Calculated properties

compound, space group, system, functional, remark, result
bare InAs (110) substrate, -, "surface As atom (bonded to 3 In, and to Ti of the adsorbate; 0.4 Å below the adsorbate-free surface's top heavy atom) beside the adsorbed product of the step TiCl4 → TiCl3* + Cl*, adsorption density 0.64 nm⁻²", r²SCAN ΔSCF on r²SCAN+rVV10 geometries, "its lab check passed, but had no case like this; its calibration, in a metal, may not carry over; the product may have lower forms", "EB(As 3d5/2) (adsorbate-free surface E_vac = 0, calibrated to one experimental line) 45.64 eV"
InP, -, "phosphorus self-interstitial (P_i), net magnetization 0 μB (q = +1), 1 μB (q = 0)", hybrid DFT (HSE06), such energies were too low in their lab check, "vertical optical ionization energy, electron to the conduction band, initial charge state 0 1.17 eV; vertical transition energy for radiative hole capture, initial charge state 0 0.18 eV"
bare GaAs (110) substrate, -, "surface As atom (bonded to 3 Ga, and to Al of the adsorbate; 0.2 Å below the adsorbate-free surface's top heavy atom) beside intact adsorbed AlMe3, adsorption density 0.74 nm⁻²", HSE06 ΔSCF on r²SCAN+rVV10 geometries, "its lab check passed, but had no case like this; its calibration, in a metal, may not carry over", "EB(As 3d5/2) (adsorbate-free surface E_vac = 0, calibrated to one experimental line) 45.98 eV"
isolated Ti adatom on Pt(111) at an A step (square microfacet), -, -, r²SCAN+rVV10, this method missed its lab check on metal adatoms; the slab's magnetism may be an artefact, "adatom binding energy at the foot of the step, relative to the free atom (negative if bound) -7.698 eV"
uncoated AlN(10-10) substrate, -, "ordered monolayer of C6H6O (R-OH → RO* + H*, R = phenyl, H* on a surface anion), 4.32 molecules/nm², 2 per cell", rev-vdW-DF2, this kind of calculation missed its lab check, "z_max(molecules) − z_max(uncoated surface), excluding H atoms 5.0 angstrom"
"TS(IrCl3 + SiH2Cl2 → IrH(SiHCl2)Cl3, gas-phase oxidative addition)", -, "S = 1 pathway, step 2 of 2", ωB97X-D3(BJ), -, magnitude of the imaginary wavenumber 444 cm⁻¹; sum of Hirshfeld atomic charges Σq over the fragment from reactant 1 -0.20 e; spin density summed over the first reactant's atoms 1.86
"w-Al0.86B0.14N(0001) capacitor (Mo(111) electrodes, shorted, V = 0)", -, "t = 8 cation layers, ordered zigzag chains of minority cations, bcc Mo strained to film, monodomain, abrupt interfaces", TASK on r²SCAN+rVV10 geometries, the same calculation in HSE06 missed its lab check, electron Schottky barrier height with polarization pointing away from the interface 3.99 eV; n-type Schottky barrier with polarisation pointing towards the interface 3.08 eV; EF − EV at the interface that the polarisation points away from 2.09 eV; hole SBH at the interface on the head side of the polarization vector 2.99 eV
gaseous AsH2(OiPr), -, name: isopropoxyarsine, binary-encounter-Bethe (BEB) theory on Hartree-Fock orbitals with an ωB97M-V threshold, this method missed its lab check, maximum total ionisation cross section by electron impact 13.5 Å²
amorphous Ga-Zn-O with Ga:Zn = 1:5, -, "Zn atom (bonded to 4 O; 2.88 Å from the defect) at interstitial H (charge +1; as a hydroxyl; nearest metals Zn at 2.4 Å, Zn at 2.5 Å, Zn at 2.5 Å, Zn at 2.6 Å and Zn at 2.6 Å)", HSE06 on r²SCAN geometries, such values missed their lab check; a learned potential made the glass, ⁶⁷Zn quadrupolar coupling constant C_Q 15.3 MHz
low quartz SiO2(10-10) with 7.6 vicinal hydroxyls per nm², -, "surface O atom (bonded to H and Si, and to Hf of the adsorbate; donating an H bond to O; level with the adsorbate-free surface's top heavy atom) beside intact adsorbed HfCl4, adsorption density 0.76 nm⁻²", r²SCAN ΔSCF on r²SCAN+rVV10 geometries, "its lab check passed, but had no case like this", "EB(O 1s) (adsorbate-free surface E_vac = 0, calibrated to one experimental line) 538.79 eV; EB(O 1s) − EB(substrate O 1s) 0.68 eV; O 1s initial-state shift vs. the substrate line 0.76 eV; relaxation contribution to the O 1s chemical shift with respect to the substrate peak -0.08 eV"
Ga2O3 in the amorphous phase, -, "O atom (bonded to 3 Ga; 2.33 Å from the defect) at an O vacancy holding two H (charge 0; as two H on metals; the missing O was bonded to 3 Ga; nearest metals Ga at 1.9 Å, Ga at 2.2 Å, Ga at 2.6 Å, Ga at 2.7 Å and Ga at 2.9 Å)", HSE06 on r²SCAN geometries, such values missed their lab check; a learned potential made the glass, oxygen-17 quadrupolar coupling C_Q 5.22 MHz
HfO2, Pca21, "Al on Hf's site next to F on O's site, charge -1, spin 1/2, on the O site with 3 Hf at a mean 2.10 Å, about C1 symmetry, nucleus: Hf with 7 O at 2.04 to 2.27 Å, 5.94 Å from the atom with the most spin", DD-PBE0 on HSE06 geometries, this charge is never the stable one; the electron may be partly the host's own, integrated spin magnetization in the atom's Voronoi volume 0.004 electrons
gas-phase reaction WBr5 + N2H4 → W(NH2NH)Br4 + HBr, -, -, PW6B95-D3(BJ)//ωB97X-D3(BJ), the same calculation in ωB97M-V missed its lab check on transition metals' reaction enthalpies; strong spin-orbit coupling is left out, H(products) − H(reactants) at 298 K -42.5 kJ mol⁻¹
amorphous In-Ga-O with In:Ga = 1:5, -, "Ga atom (neighbours O at 1.87, 1.93, 1.97 and 2.02 Å; H at 1.67 Å; nearest metal Ga at 2.82 Å; 1.67 Å from the defect) at an O vacancy with two H 3.9 and 4.1 Å away (charge 0; as two H on metals; the missing O was bonded to 3 Ga; the metals nearest to the vacant site are Ga at 2.1 Å, Ga at 2.1 Å, Ga at 2.8 Å, Ga at 2.9 Å and Ga at 2.9 Å)", DFT (r2SCAN), such values missed their lab check; a learned potential made the glass; includes a lasting rearrangement of the glass, ⁷¹Ga NMR quadrupolar coupling parameter C_Q 17.7 MHz; quadrupole asymmetry parameter η 0.52
amorphous In-Ga-O with In:Ga = 2:1, -, "O atom (neighbours In at 2.02 Å (which has 4 O), In at 2.09 Å (5 O), In at 2.12 Å (4 O); 3.28 Å from the defect) at interstitial H (charge -1; as H on metal; nearest metals In at 1.8 Å, In at 2.0 Å, Ga at 2.7 Å, In at 3.5 Å and In at 3.6 Å)", HSE06 on r²SCAN geometries, such values missed their lab check; a learned potential made the glass; usually not the lowest form at this charge; includes a lasting rearrangement of the glass, oxygen-17 quadrupolar coupling C_Q 6.33 MHz; quadrupole asymmetry parameter η 0.41
alpha-Al2O3, R-3c, "C on O's site next to Ga on Al's site, charge +3, C1 symmetry, local vibrational mode: the highest of 2", PBEsol at r²SCAN's lattice, "its lab check passed, but had no case like this", harmonic frequency ω 1048 cm⁻¹